{"formula": "free-standing HfO2 slab (parent phase: polar orthorhombic Pca21, orientation: (010), cation layers: 6)", "case": "polar axis c, with 3 H2O taken up on each face per 26 Å² cell", "xc": "r2SCAN+rVV10", "remark": "not checked against measurements; some molecules are loosely bound and turn easily; sensitive to the arrangement of H", "mean M–(μ_4-O) bond distance on the face with the lower vacuum energy level [angstrom]": 2.16, "Bader charge averaged over O sites bound to 4 cations on the face of lower vacuum level [e]": -1.33, "average bond length d of OH with 1 cation neighbor on the lower-vacuum-level side [angstrom]": 2.02, "atoms-in-molecules (AIM) charge averaged over OH species bonded to 1 cation on the face with the lower-lying vacuum level [e]": -0.66, "avg. bond length of OH bound to 2 cations (lower-E_vac face) [angstrom]": 2.14, "average Bader charge q(OH) at sites with 2 nearest-neighbour cations on the face of lower vacuum level [e]": -0.68}
{"formula": "free-standing ZrO2 slab (parent phase: polar orthorhombic Pca21, orientation: (001), cation layers: 6)", "case": "polar axis c, with 2 NH3 taken up on each face per 27 Å² cell, faces named by its polarization as cut", "xc": "r2SCAN+rVV10", "remark": "not checked against measurements; the film left that phase as it relaxed, and what it became depends on the search", "average bond length of 4-fold coordinated O at the negative polar surface [angstrom]": 2.19, "mean atoms-in-molecules (AIM) charge per O atom bonded to 4 cations at the negative (P−) polar face [e]": -1.37, "avg. OH–cation bond length (OH bound to 1 cation, negative polar face) [angstrom]": 2.11, "mean Bader charge of OH ligands bound to 1 cation on the face at the negative end of the polarization [e]": -0.70}
{"formula": "free-standing (110) slab of tetragonal (P42/nmc) Hf0.5Zr0.5O2 with 6 cation layers", "case": "indexed on a 3.6 × 3.6 × 5.2 Å cell, Hf and Zr in alternate planes, with 3 H2O taken up on each face per 26 Å² cell", "xc": "r2SCAN+rVV10", "remark": "not checked against measurements; some molecules are loosely bound and turn easily; sensitive to the arrangement of H", "mean M–(μ_4-O) bond distance on the face with the lower vacuum energy level [angstrom]": 2.23, "Bader charge averaged over O sites bound to 4 cations on the face of lower vacuum level [e]": -1.33, "avg. bond length of OH bound to 2 cations (lower-E_vac face) [angstrom]": 2.21, "average Bader charge q(OH) at sites with 2 nearest-neighbour cations on the face of lower vacuum level [e]": -0.68, "mean Bader charge of H2O bound to no cations (at the face with the lower vacuum level) [e]": -0.02}